DFT results

| Crystal | Symmetry | System | Functional | Result |
|---|---|---|---|---|
| intermetallic PtNi5 | Cmmm | +2% [001] uniaxial strain | MEAM (force field) | strain-induced change in total energy 1.778 meV/atom; stress along the uniaxial loading direction (positive for tension) 2.472 GPa |
| GeSn2N4 | P21/m | +3% uniaxial strain along [001] | r2SCAN | strain-induced change in total energy 5.380 meV/atom; stress along the uniaxial loading direction (positive for tension) 4.000 GPa |
| SiO2 | Pccn | ε_biax = +1.6% in the (100) plane | PBEsol | strain-induced change in total energy 4.209 meV/atom; average in-plane normal stress (+ tensile, − compressive) 3.129 GPa |
| SnGeTe2 | R3m | +2% biaxial (0001) strain at constant perpendicular cell length | PBEsol | strain-induced change in total energy 7.228 meV/atom; average in-plane normal stress (+ tensile, − compressive) 2.011 GPa |
| niobium zirconium oxide NbZrO4 | P-4m2 | ε_biax = -1.2% in the (001) plane | SevenNet-0 (machine-learned potential) | strain-induced change in total energy 4.123 meV/atom; average in-plane normal stress (+ tensile, − compressive) -4.860 GPa |
| indium copper oxide InCu3O2 | R-3m | +3.6% biaxial (0001) strain at constant perpendicular cell length | PW91 | strain-induced change in total energy 15.12 meV/atom; average in-plane normal stress (+ tensile, − compressive) 3.963 GPa |
| KCsSiF6 | F-43m | -0.75% [110] uniaxial strain | PET-OMAD-S (machine-learned potential) | strain-induced change in total energy 0.048 meV/atom; stress along the uniaxial loading direction (positive for tension) -0.119 GPa |
| Al2NP | R3m | ε_biax = +1% in the (11-20) plane | LDA | strain-induced change in total energy 2.188 meV/atom; average in-plane normal stress (+ tensile, − compressive) 2.492 GPa |